{"formula": "reaction Co(EtCp)2* → Co(cyclo[C(CHCH3)CHCHCHCH])(EtCp)* + H* on Al/Co-terminated CoAl(110) precovered with 1.9 CH3CH(CH2)CH3 per nm²", "case": "lateral cell area: 1.6 nm²", "xc": "rev-vdW-DF2", "remark": "this method missed its lab check on clean surfaces' barriers; the program warned about an electronic state", "intrinsic activation energy of the surface step, from the adsorbed reactant [eV]": 0.76, "coverage-induced shift of the transition-state energy from its clean-surface value, both relative to the gas phase [eV]": 0.33}
{"formula": "scission of surface-bound CCHCC into surface-bound CHC and C2 on W(110)", "xc": "RPBE//rev-vdW-DF2", "intrinsic activation energy of the surface step, from the adsorbed reactant [eV]": 0.33}